First-principles data

Formula  Case  Method  Closest O(ads)–Ru(surf) contact [Å]  Internal O-O bond length of the adsorbate [Å]  Intra-adsorbate O–H bond length [Å]
OOH adsorbate on Ru(0001) predosed with 1.3 hfac per square nanometre  1.59 nm² cell, hfac: hexafluoroacetylacetonate  rev-vdW-DF2  2.12  1.53  0.98